Calculated properties

reaction Mo(PhEt)2* + O* → Mo(PhEt)* + cyclo[C(CH2CH3)(O)CHCHCHCHCH]* on Mo(110) precovered with 4.6 O per nm², 1.75 nm² cell, PhEt: ethylbenzene by rev-vdW-DF2 (remark: this method missed its lab check on clean surfaces' barriers; the clean surface's value is doubtful; only an estimate, as no saddle converged; the clean surface's cell may differ in width; it binds differently on the clean surface) → ΔE_a,app (covered − clean), with gas-phase reference states 0.35 eV
P in place of one Al atom 2.3 Å below the Al-terminated θ-CuAl2(001) surface by rev-vdW-DF2 (remark: this method missed its lab check on pure metals) → formation energy of substitutional P at the Al site relative to PH3(g) − 3/2 H2(g) and Al(s) 0.29 eV, E_segr from a like site at 4.7 Å depth to this site (negative if exothermic) 0.01 eV
an isolated pair of neutral Te and Hf atoms, lowest electronic state found, spin-unrestricted by scalar-relativistic r2SCAN (remark: spin-contaminated, so the true ground state's may differ) → N_α − N_β at R = 0.4 Å 0.00, N_α − N_β at R = 0.5 Å 0.00, N_α − N_β at R = 1.4 Å 2, N_α − N_β at R = 1.5 Å 2, N_α − N_β at R = 1.8 Å 0.00, N_α − N_β at R = 2 Å 0.00
amorphous InGaZnO_x (In/Ga/Zn molar ratio 1/1/2), O atom (bonded to 4 Zn; 3.57 Å from the defect) at an O vacancy holding one H (charge -1; as H on metal; the missing O was bonded to 1 In, 1 Ga and 2 Zn; nearest metals In at 1.7 Å, In at 2.1 Å, Zn at 2.2 Å, Ga at 2.7 Å and Zn at 3.2 Å) by r2SCAN (remark: such values missed their lab check; a learned potential made the glass; metals trap two of the electrons, and in HSE06 such forms are almost never as stable as charge +1; includes a lasting rearrangement of the glass) → nuclear quadrupole coupling constant C_Q of ¹⁷O 5.44 MHz, EFG asymmetry parameter η 0.32